DFT results

According to PET-OMAD-S (machine-learned potential), γ-MoC (+1% biaxial strain in the (10-10) plane) has a lowest zone-centre optic mode frequency (negative when imaginary) of 553.2 cm-1. According to HISS+SOC, trigonal SrAg₂Se₂ (P3̄m1) (remark: without LO-TO splitting) has a highest optical phonon frequency at Γ of 164 cm-1. At the DFT-LDA level, trigonal BaRhSiO₆ (P312) (remark: doubtful) shows a mean atomic volume of 13.2 Å³ per atom. According to r2SCAN+SOC, hexagonal Sc₂SbBi (P6₃/mmc) (at 2 GPa) has a mean atomic volume of 25.7 Å³ per atom. At the optB88-vdW level, tetragonal HfCdGa₂ (P4/mmm) shows a computed bandgap energy of 0.00 eV. At the GGA-PBEsol level, SrGe2Te3 (P-3m1) (on the lattice of SrSn2Te3) shows a lowest zone-centre optic mode frequency (negative when imaginary) of -72.79 cm-1. At the HSE06+BSE level, orthorhombic Mg₂ZnO₃ (Immm) (+0.8% uniaxial strain along [001]) shows a 589 nm refractive index with excitonic contributions included of 1.954. According to GGA-PBEsol, In4GaN5 (I-4) (remark: doubtful: two programs disagree under PBEsol) has an E_f of -0.09 eV atom⁻¹. According to GGA-PBEsol, rhombohedral Li₃NbSe₃Te (R3m) (remark: without LO-TO splitting) has a highest optical phonon frequency at Γ of 406 cm-1. At the DFT-LDA level, trigonal Cd₂Sn₄Se₅Te (P3m1) shows a mean atomic volume of 25.2 Å³ per atom. According to TM, cubic Sr₃GeO₅ (P4̄3m) has a mean atomic volume of 16.7 Å³ per atom. At the PET-OMAD-S (machine-learned potential) level, CsCl-type RuSi (Pm3̄m) shows a mean atomic volume of 12.3 Å³ per atom.